First-principles data

formula, space group, system, theory, remark, formation enthalpy [eV]
niobium molybdenum tin sulfide NbMoSn₂S₈, No. 25, "neutral Mo on the Sn site (Mo_Sn) (site 1 of 2), 24-atom cell, chemical potentials of the pure elements", MACE-MPA-0 (machine-learned potential), doubtful: it includes the strain energy of another functional's geometry, -1.94
Ga8N3P3Sb2, Pm, "neutral N interstitial, 32-atom cell, from the pure elements", GGA-PBEsol, -, 0.93
calcium molybdenum oxide CaMo₂O₄, No. 63, "neutral Mo vacancy (V_Mo), 42-atom cell, chemical potentials of the pure elements", OFR2, doubtful: it includes the strain energy of another functional's geometry, -1.13
In5GaSe4S2, P3m1, "neutral S vacancy (site 2 of 2), 36-atom cell, from the pure elements", PET-OMAD-S+D3(BJ) (machine-learned potential), -, 2.66
Ge3SSeTe, Cm, "neutral S-on-Se antisite, 24-atom cell, from the pure elements", DFT-LDA, -, -0.18
BaLa2Zn3, P4/mmm, "neutral Zn vacancy (13-fold site), 24-atom cell, from the pure elements", HSE, doubtful: it includes the strain energy of another functional's geometry, 0.86
Pd₂Ag₅ intermetallic, No. 12, "neutral Pd vacancy (V_Pd), 28-atom supercell, Ag-rich conditions", r2SCAN+SOC, doubtful: it includes the strain energy of another functional's geometry, 0.77
Pd₉Al₂Bi intermetallic, No. 123, "neutral Pd on the Al site (Pd_Al), 48-atom cell, chemical potentials of the pure elements", HSE, doubtful: it includes the strain energy of another functional's geometry, 2.73